Y substituting for Ti at the head-to-tail 90° (101) domain wall in tetragonal PbTiO3, defect coordinates (0.5, 0.5, 0.5) referred to the nonpolar parent cell, charge q = -1, wall coverage of one defect per 89 Å² / r²SCAN+rVV10 / d_min(Y) at the lowest-energy domain-wall site: 2.12 Å / q_Bader(Y) at the most stable domain-wall site: 2.21 e / minimum bond length at Y in the domain where the defect is lowest in energy: 2.11 Å / Bader charge on Y in the energetically favoured domain: 2.20 e